DFT results

[TASK] interstitial oxygen near the 4H-SiC(1-100)/SiO2 interface, within amorphous SiO2, 0.1 Å off interface 2, attached to 3 Si in charge state q = +2, to 2 Si in charge state q = -2 (remark: one site in one model; a metastable level in HSE06; its rebonding leaves an atom further out short of a bond; its depth differs with its charge; the same calculation in HSE06 missed its lab check): Fermi level above the 4H-SiC VBM at which charge states -1 and -2 have equal formation energy = 2.43 eV